freestanding 1T-PtS2 monolayer with one Ni adatom was studied in r2SCAN+rVV10 with spin–orbit coupling (remark: at one charge the adatom has sunk in, nearly as a split interstitial; the same atoms are lower as another defect; such values missed their lab check), where its transition level ε(-/0) measured from the VBM equals 1.85 eV, its transition level ε(-/0) measured down from the CBM equals 0.17 eV and its ε(0/-1) − E_vac equals -4.75 eV.
A Zn vacancy with added H (charge -1; 1.4 Å into the amorphous InGaZn4O7 from the interface; nearest its centre are H at 1.5 Å, O at 2.0 Å and O at 2.0 Å) in a stack of amorphous HfO2 on an amorphous InGaZn4O7 substrate was studied in PBEsol on HSE06 geometries (remark: atoms' shifts narrowly missed their lab check; one small model of the interface; includes a wider rearrangement of the stack; the passivant doesn't stay bonded at the defect), where its initial-state Zn 2p binding energy shift due to the defect, for a single atom 3.8 Å from the defect centre equals -0.04 eV, its initial-state O 1s binding energy shift due to the defect, for a single atom 4.1 Å from the defect centre equals 0.17 eV, its initial-state Hf 4f binding energy shift due to the defect, for a single atom 4.2 Å from the defect centre equals 0.18 eV and its initial-state O 1s binding energy shift due to the defect, for a single atom 4.3 Å from the defect centre equals 0.02 eV.
Within rev-vdW-DF2, an ordered monolayer of the phosphonic acid C6H6F9O3P (R-PO(OH)2 → RPO3H* + ½ H2, R = 1H,1H,2H,2H-perfluorohexyl) on bare Ta(110) surface (molecules packed at 2.61 per nm², 1 to a cell) is found to have a number of gauche dihedrals in the tail chains of 0 per cell, a mean number of surface anchoring bonds of 3 per molecule and an avg. bond length, adsorbate O to substrate Ta of 2.20 Å.
A Ga atom (bonded to 4 O; 3.55 Å from the defect) at an O vacancy (charge +2; the missing O was bonded to 3 Ga; nearest metals Ga at 2.1 Å, Ga at 2.4 Å, Ga at 3.0 Å, Ga at 3.1 Å and Ga at 3.6 Å) in amorphous InGaO_x (In/Ga = 1/5) was studied in r²SCAN (remark: such values missed their lab check; a learned potential made the glass; includes a lasting rearrangement of the glass), where its gallium-71 quadrupolar coupling C_Q equals 28.5 MHz and its quadrupole asymmetry parameter η equals 0.59.
Within ωB97M-V/C-PCM//B3LYP-D4, the aqueous cleavage of the Al-N bond of AlCl2(H2O)-NHAl(OH)2(H2O) (a cluster model of AlN) by acid hydrolysis with H3O⁺ (3 further explicit waters, etchant at 1 mol/L, hydrolysis) (remark: this method missed its lab check; the metal has fewer neighbors than in many solids, so may react far more easily than its film; the metal may hold too few waters; ωB97M-V's barriers on metals are below measured ones; forms with a further bridge, which can be much lower, were left out) is found to have a ΔG‡(25 °C, largest rise from reactants or any earlier minimum) of 22.5 kJ/mol and a log10 of the pseudo-first-order Eyring rate constant per bond in s⁻¹ at 25 °C and 1 mol/L etchant of 8.9.
3C-SiC (F-43m) with V on 6.25% of the Si sites (3.0×10²¹ cm⁻³) (periodic array of neutral dopants, at the undoped r2SCAN lattice, site symmetry -42m, no spin-orbit coupling) was studied in HSE06 on r2SCAN geometries (remark: not checked against measurements; another form is close in energy, and other methods may prefer it), where its total magnetic moment per dopant equals 1 μB, its on-site magnetic moment of vanadium equals 1.00 μB and its magnetic moment on the nearest neighbors of V equals -0.09 μB.
Within ωB97X-D3(BJ), the transition state of the gas-phase ligand exchange TaH3Cp2 + SiH2Cl2 → TaH2Cp2Cl + SiH3Cl (on the singlet potential energy surface) is found to have a length of the forming Si–H bond of 1.48 Å and a forming-bond Si-H Mayer BO of 0.75.
Within r²SCAN, heavily germanium-doped GaP (F-43m, 1.5×10²¹ dopant atoms/cm³ on 6.25% of the gallium sites) (periodic neutral impurities, r2SCAN lattice of the undoped host, spin-orbit coupling neglected) (remark: the same calculation in HSE06 missed its lab check) is found to have an optical mass m_opt of the unperturbed host bands filled to the same electron concentration of 0.402 m_0 and an unscreened plasma energy of the undoped host in the rigid-band approximation at the same electron concentration of 2.30 eV.